Simulation summary

## Ti3VO8 [Immm]
PET-OMat-S (machine-learned potential) results
formation energy referenced to the P42/mnm phases of VO2 and TiO2: 11.10 meV/atom

## (101)-oriented Hg2SiTe4 surface [I-42m], film 11.1 angstroms in thickness
HSE06 results
surface energy per unit area: 0.12 J m⁻²

## CaGe3S4 [Pm], point defect Al_Ge (site 1 of 3), dopant: Al, 8.33%
LDA results
remark: doubtful
total magnetic moment per cell: 0.000 μB
highest spin magnetic moment among all atomic sites: 0.000 μB

## ZrCo2Al [Fm-3m], Sc substituting for Zr, 1 in 8
PBEsol results
length of lattice vector a: 5.983 Å
average bond length at the dopant site (8 nearest neighbors): 2.594 Å
ΔV_atom/V_atom: -0.625 %